With CCSD(T) with measured sublimation enthalpies, we obtain for the reaction Mo((CH3)3CN)2Cl2(g) + 2 Al(CH3)3(g) → Mo(s) + 2 Al(CH3)2Cl(g) + 2 CH3C(CH2)CH3(g) + 1/2 HCN(g) + 3/4 H2(g) + 3/4 N2(g) + 3/2 CH4(g) a ΔrH(298 K) of -1.09 eV.
Calculations on the Si_{Hf}–Va_{O} complex in hafnium zirconate (Pc) (2Hf+1Zr-coordinated O site (mean 2.11 Å), net spin polarization 1 μB in the -1 charge state and 0 μB in the -2 charge state) with HSE06 hybrid DFT (remark: it has rearranged away from the named sites; such barriers missed their lab check, and real ones can be far lower) yield a classical barrier to electron trapping by the defect in charge state -1, from configuration-coordinate curves of 0.00 eV and an Eb (Marcus), electron capture, q = -1 of 0.01 eV.
Calculations on O vacancy with added S near the amorphous HfO₂/amorphous In₂O₃ interface (2.4 Å into the a-In₂O₃ from interface 1) with HSE06 hybrid DFT (remark: one site in one model; one charge is only metastable; includes a wider rearrangement of the stack; this method missed its lab check) yield a +4/+3 trap level above the valence band edge of amorphous In₂O₃ of 3.30 eV.
Calculations on vanadium (V, which isn't a vacancy) on Mo's site in 3R-MoS2 (R3m) with HSE06 + a hydrogenic model with r2SCAN's band mass (remark: less sure for a partly filled d or f shell; this method missed its lab check) yield a (1-/0) charge transition level above the VBM of 0.08 eV and a (1-/0) charge transition level below the CBM of 1.21 eV.
Calculations on Ti₆₀Al₁₅C₂₅ (amorphous) (liquid-quenched) with DFT (PBEsol) (remark: some light atoms bonded to each other; a learned potential made the glass) yield a mass density (ρm) of 4.33 g/cc.
With ωB97M-V/SMD//B3LYP-D4, we obtain for cleavage of the Si–O bond in Si(CH₃)F₂-OSiH₃, a molecular model of low-k organosilicate glass, by the HF₂⁻ ion in water (explicit solvation by 3 further H2O, 1 mol dm⁻³ etchant, by an associative mechanism) (remark: this method missed its lab check) a reactant complex (RC) electronic energy relative to infinitely separated reactants of -27.6 kJ/mol, an Eel(TS1, Si-F formation) − Eel(separated reactants) of -24.3 kJ/mol, a ΔE_elec of the first intermediate (adduct) vs. separated reactants of -47.2 kJ/mol, a relative electronic energy of the second intermediate (adduct, separated reactants set to zero) of -22.7 kJ/mol and an electronic energy ΔE of the product complex referenced to the free reactants of -61.1 kJ/mol.
With DD-r2SCAN, we obtain for the Be_{Ga}–Fe_{Ga} complex in hexagonal gallium mononitride (most stable configuration of each charge state) (remark: not checked against measurements) a P_min (q = 0), lowest principal value of the elastic dipole tensor Pij (P > 0 for expansion) of -6.4 eV, an intermediate eigenvalue of the elastic dipole tensor in charge state 0 (positive for lattice expansion) of -5.0 eV and a highest principal component of the elastic dipole tensor, P_max (charge state 0, positive for expansion of the host) of -1.5 eV.
Calculations on gaseous P2 (name: diphosphorus) with binary-encounter-Bethe (BEB) theory on G0W0 levels//ωB97X-D3(BJ) (remark: not checked against measurements) yield a Maxwellian electron-impact ionization rate coefficient at Te = 2 eV of 3.4e-16 m³/s, a Maxwellian electron-impact ionization rate coefficient at Te = 3 eV of 2.7e-15 m³/s, a Maxwellian electron-impact ionization rate coefficient at Te = 5 eV of 1.5e-14 m³/s and a Maxwellian electron-impact ionization rate coefficient at Te = 10 eV of 6.9e-14 m³/s.
With ωB97X-D3(BJ), we obtain for the exchange reaction ZrF₄(g) + Al(N(CH₃)₂)3(g) → Zr(N(CH₃)₂)F₃(g) + Al(N(CH₃)₂)2F(g) a r(Zr–N) for the bond formed in the first product of 2.00 Å, a Mayer's bond order for the new zirconium-nitrogen bond in the first-listed product of 0.99, a Hirshfeld atomic charge of zirconium in product 1 of 0.91 e, a newly formed Al–F bond distance in product 2 of 1.66 Å, a MBO of the newly formed Al–F bond in product 2 of 1.05 and a net charge on Al in the second product from Hirshfeld population analysis of 0.64 e.
With HSE06 hybrid DFT, we obtain for the F_{O}–Y_{Zr} complex in m-zirconium oxide (charge -1, spin 1/2, on the O site with 3 Zr at a mean 2.09 Å, about C1 symmetry, nucleus: Zr with 7 O at 2.05 to 2.29 Å, 5.71 Å from the atom with the most spin) (remark: hardly checked against measurements for such a metal; much of the isotropic part may be the PAW potential's error; the isotropic part is numerically unsure by about 3 MHz; the orbital term is left out, and may be large; the isotropic part lacks core polarization) a ⁹¹Zr Fermi contact term A_iso of -6.69 MHz.
Calculations on 8-formula-unit perovskite CaTiO₃ supercell with 1 Bi_Ca and 1 K_Ca (most favorable arrangement found, cell and ions relaxed, space group Pm, pseudo-cubic axes with a ≤ b ≤ c, monodomain fixed-strain response at 0 K) with DFT (PBEsol) (remark: the same calculation in r2SCAN+rVV10 missed its lab check; the perovskite cell's tilts and polarity may come from its cation order; functionals give different space groups; seems to include a switch that may be irreversible; the cell is polar, so this may be a frozen ferroelectric's response; r2SCAN+rVV10 overestimates undoped CaTiO3's permittivity) yield an effective dielectric constant along the b axis over a ±1 MV/cm field range of 268, an induced dipole moment per unit volume along b at 1 MV/cm (dielectrically stiffer sense) of 10.05 μC/cm², a stored energy density ∫E dP from 0 to 1 MV/cm along b, on the stiffer side of the P–E curve of 4.46 J/cm³, an electric-field-induced polarisation under 1 MV/cm in the more polarisable sense of the b axis of 37.26 μC/cm² and an energy-storage density W at E = 1 MV/cm (E ∥ b, softer polarity) of 5.35 J/cm³.
Calculations on a Zn atom (bonded to 4 O at 1.92 to 1.99 Å) in amorphous In-Ga-Zn-O (In:Ga:Zn = 1:1:4) (quenched sample no. 6, free of defects) with r2SCAN meta-GGA (remark: such values missed their lab check; a learned potential made the glass) yield a C_Q(⁶⁷Zn) of 14.2 MHz and an EFG tensor asymmetry of 0.43.
Calculations on the Sn_{Hf}–Hᵢ complex in baddeleyite-type hafnium dioxide (N↑ − N↓ equivalent to 1 μB at q = 0 and 0 μB at q = -1, higher-lying local minimum at q = 0) with HISS (remark: one charge is never the lowest (negative U); it has rearranged away from the named sites; this method missed its lab check) yield a (1-/0) charge transition level above the VBM of 3.24 eV and a (1-/0) charge transition level below the CBM of 3.33 eV.
With DFT (PBEsol), we obtain for a single Pt adatom at a close-packed step of Rh(100) a shortest distance to an Rh atom at the bottom of the step of 2.57 Å, an adatom Bader charge at the step's foot of -0.26 e and an absolute Hirshfeld spin moment at the foot of the step of 0.00 μB.
Calculations on the solute Mn on the (111) surface of Ir (Fm-3m) (unreconstructed, with the B step (close-packed, with a triangular microfacet), on the vicinal (332) surface with terraces 12.5 Å wide, one Mn per 8.1 Å of step, with Mn in place of a step-edge Ir atom) with r2SCAN+rVV10 on rescaled PBEsol geometries yield a Mn magnetic moment of 4.0 μB.
With r2SCAN meta-GGA, we obtain for a free-standing 0.66 nm thick (112) film of niobium monophosphide (I4₁md) (asymmetric slab of 6 atomic layers, ordered H adlayer of 3.4 atoms/nm² on the Nb-terminated top surface, T = 300 K, transport along [1-10]) (remark: not checked against measurements; very sensitive to the Fermi level) a ballistic conductance per unit width at E − EF = -0.2 eV of 1.08 G₀/nm, a ballistic conductance per unit width at E − EF = -0.1 eV of 1.88 G₀/nm, a ballistic conductance per unit width at E − EF = +0.1 eV of 3.58 G₀/nm and a ballistic conductance per unit width at E − EF = +0.2 eV of 4.07 G₀/nm.
Calculations on the dissociation step [Pd(C₂H₃O₂)(H₂O)₃]⁺ = [Pd(C₂H₃O₂)(OH)(H₂O)₂] + H⁺ (aqueous) (ligand, in any protonation state: acetate) with ωB97M-V/SMD//B3LYP-D4 with no outer waters and a literature proton hydration energy (remark: this method missed its lab check; the method's mean absolute error on like measurements is 4.1 log units) yield a negative base-10 logarithm of the acid dissociation constant at 25 °C of 1.6 and a ΔG° of reaction at 25 °C of 9.4 kJ/mol.
With LAK on r2SCAN geometries, we obtain for wurtzite CdS (P6₃mc) containing 1.2×10²¹ cm⁻³ of Ga on the Cd site (6.25% substitution) (regular array of uncharged dopant atoms, r2SCAN+rVV10-optimized cell of the undoped host, spin-orbit effects omitted) (remark: the same calculation in HSE06 missed its lab check) a shift of the absorption onset to higher energy on filling the rigid bands of the undoped host with as many electrons of 1.521 eV, an optical effective mass of the undoped host in the rigid-band approximation at the same electron concentration of 0.508 m_0 and a bare plasma frequency ωp of the pristine host under rigid-band n-type doping to the same carrier density of 1.84 eV.
Calculations on the ligand transfer F* + SiCl4 → Cl* + SiFCl3, which hands Cl to a top Sc atom (originally bonded to 5 F) on (100) ScF₃ at the fivefold site (in-plane supercell area: 1.62 nm2) with r2SCAN+rVV10 (remark: not checked against measurements) yield an energy of the most stable bound configuration located relative to reactants at infinite separation of -1.34 eV and a reaction energy from the strongest-bound state located to the separated products of 0.84 eV.
Calculations on an O atom (bonded to 3 Ga; 3.54 Å from the defect) at an O vacancy (charge +2; the missing O was bonded to 2 Ga and 1 Zn; nearest metals Ga at 1.8 Å, Zn at 2.5 Å, Ga at 2.6 Å, Ga at 2.7 Å and Ga at 3.4 Å) in gallium zinc oxide (amorphous, 1 Ga per 1 Zn) with LAK on r2SCAN geometries (remark: such values missed their lab check; a learned potential made the glass; includes a lasting rearrangement of the glass) yield a C_Q(¹⁷O) of 4.77 MHz.
With harmonic transition-state theory on RPBE//rev-vdW-DF2, we obtain for the elementary step Al(N(CH₃)₂)2* + RuCl₂(CO)₃* → Al(N(CH₃)₂)2Cl* + RuCl(CO)₃* on RuAl(110) with mixed Al/Ru termination (remark: the barrier may be too low, as DFT didn't follow the whole path) a log10 of the site-normalized forward rate constant in s⁻¹ at unit coverages, 200 °C of 6.1, a log10 of the site-normalized forward rate constant in s⁻¹ at unit coverages, 300 °C of 7.2, a log10 of the site-normalized forward rate constant in s⁻¹ at unit coverages, 400 °C of 7.9 and a log10 of the backward rate constant in site⁻¹ s⁻¹ at 300 °C and unit coverages of -0.7.
Calculations on aqueous-phase scission of the germanium–silicon bond in Ge(SiH₃)(OH)₂-SiH₃ (a molecular model for SiGe) by the OH⁻ ion (explicit solvation by 2 further H2O, 1 mol dm⁻³ etchant, by an associative mechanism) with r2SCAN-D4/SMD//B3LYP-D4 (remark: this method missed its lab check; the change with temperature is unreliable; ωB97M-V's barriers for Ge and SiGe are far above those from measured etch rates) yield a per-bond log10 TST rate (rate in s⁻¹) for 1 M etchant at T = 80 °C of 2.8.
Calculations on thermal ALD of MoSi2 on Si-terminated hexagonal MoSi2(10-11) from Mo(N(CH3)2)4, then Si2H6 (doses: 10 Pa for 2 s then 100 Pa for 10 s, with 5 s purges) with a mean-field microkinetic model on RPBE//rev-vdW-DF2 (worse than guessing on published processes) (remark: this model missed its lab check; growth from the precursor alone may be false; the model has no sink for the precursor's carbon, so any that stays limits growth; saturation is unsure, as dense layers rebuild the surface; no growth of MoSi2; that may be false, as this functional puts deposition too far uphill) yield a net Mo atom uptake per ALD cycle at 400 °C of 0.00 atoms/nm² and a net Si atom uptake per ALD cycle at 400 °C of 0.00 atoms/nm².
With PBEsol on HSE06 geometries, we obtain for the O_{P}–Va_{In} complex in ZB indium monophosphide (charge -1, spin 1/2, about Cs symmetry, nucleus: P with 4 In at 2.56 to 2.57 Å, 4.05 Å from the atom with the most spin) (remark: the isotropic part lacks core polarization; in a test radical the isotropic part was over 25% off the all-electron value) an A_iso(³¹P) of 26.8 MHz and a ³¹P anisotropic hyperfine coupling constant b (A∥ = a + 2b) of 16.1 MHz.
Calculations on a (110)-oriented BaTiO₃/BaSnO₃ perovskite superlattice (layering 1/1 (cation planes), stress-free, SG P4mm, pseudocubic frame with a ≤ b, single-domain, 0 K, clamped lattice) with r2SCAN+rVV10 with PBEsol's Born charges and ε∞ (remark: this method missed its lab check) yield an out-of-plane dielectric constant between fields of ±1 MV/cm of 29.0, an induced dipole moment per unit volume perpendicular to the layers at 1 MV/cm of 2.48 μC/cm² and an energy storage density at 1 MV/cm perpendicular to the layers of 1.24 J/cm³.
With r2SCAN ΔSCF on r2SCAN+rVV10 geometries, we obtain for an O atom (in C4H10AlO; bonded to C and Al, and to Ga of the surface) of reacted AlMe2(OiPr) (split into C4H10AlO (on Ga and O) and CH3 (on Ga)) on adsorbate-free β-Ga₂O₃(010) (areal coverage of 0.73 per square nanometer) (remark: not checked against measurements; the surface is metastable, as it has a lower form; other products may be lower) an O 1s BE shift (ref. O bound to C and Al in DMAI vapor) of 0.55 eV, an initial-state part of the O 1s shift (relative to O bonded to C and Al in gaseous AlMe2(OiPr)) of 1.95 eV and a final-state (screening) part of the O 1s shift (relative to O bonded to C and Al in gaseous AlMe2(OiPr)) of -1.40 eV.
With r2SCAN ΔSCF on r2SCAN+rVV10 geometries, we obtain for an I atom (bonded to Si) of intact adsorbed SiI4 on (111)-oriented CoSi₂ with a bare surface ending in the atomic planes Si, Co, Si (areal coverage of 0.91 per square nanometer) (remark: not checked against measurements; at best metastable, as a reacted form is lower) an I 3d5/2 BE shift, initial-state part (adsorbate-free surface WF added, reference: I bonded to Si in gas-phase SiI₄) of 0.54 eV.
With r2SCAN meta-GGA, we obtain for a Zn atom (neighbours O at 1.81, 1.90 and 1.92 Å; nearest metal Zn at 2.76 Å; 2.36 Å from the defect) at an O vacancy (charge +2; the missing O was bonded to 1 In and 3 Zn; nearest metals Zn at 2.4 Å, In at 2.4 Å, Zn at 2.5 Å, Zn at 2.7 Å and Zn at 2.9 Å) in indium zinc oxide (amorphous, 1 In per 3 Zn) (remark: such values missed their lab check; a learned potential made the glass) a C_Q(⁶⁷Zn) of 57.8 MHz and an EFG tensor asymmetry of 0.46.
Calculations on interstitial H near the orthorhombic Hf₀.₅Zr₀.₅O₂(100)/amorphous SiO₂ interface (at a depth of 6.2 Å inside orthorhombic Hf₀.₅Zr₀.₅O₂ measured from interface 2, with 1 O bond(s) in the +1 charge state and 1 Hf plus 1 Zr bonds in the -1 charge state) with HSE06 hybrid DFT (remark: one site in one model; its depth differs with its charge) yield a net spin magnetic moment in charge state +1 of 0.00 μB, a length of the shortest bond formed by the H atom, with O, charge state +1 of 0.969 Å and an IAO charge of the H atom, charge state +1 of 0.36 e.
With r2SCAN+rVV10//rev-vdW-DF2, we obtain for SiCl₄ adsorbed on a MnP-type RhSi(011) slab (axes b < a < c), Si-terminated and precovered with 10.1 F per nm² (periodic surface cell of 1.58 square nanometres) (remark: the same calculation in rev-vdW-DF2 missed its lab check on clean surfaces; the surface itself rearranges; the layer rearranges into a lower form than its reference; the layer has a lower arrangement that the search missed; may include a further rebuilding of the surface) a surface binding energy of the adsorbate, Eb (negative if bound) of -0.57 eV and a ΔΔE_ads vs. clean surface (positive = weaker binding) of -0.06 eV.
With HSE06 hybrid DFT, we obtain for a Sb_{Ga} center in zinc-blende gallium monophosphide (charge -1, spin 1/2, about C3v symmetry, nucleus: P with 3 Ga at 2.32 to 2.35 Å and 1 Sb at 2.59 Å, 2.59 Å from the atom with the most spin, mean of 3 alike) a Voronoi atomic spin population ρ of 0.059 electrons, an integrated s spin density inside the atomic PAW sphere of 0.001 electrons, a spin-up minus spin-down p occupation in the atom's PAW sphere of 0.026 electrons and a d contribution to the site's PAW-sphere spin magnetisation of 0.002 electrons.
Calculations on monoclinic ZrO₂, space group P21/c, with La on 12.5% and Mo on 6.25% of cation sites (zero stress, one Zr₂₆La₄Mo₂O₆₄ special quasirandom structure (SQS)) with r2SCAN+rVV10 (remark: the monoclinic phase is strongly distorted) yield an average transverse effective charge Z*T of La of 4.32 e, an average transverse effective charge Z*T of Zr of 5.39 e, an average transverse effective charge Z*T of Mo of 6.91 e and an average transverse effective charge Z*T of O of -2.67 e.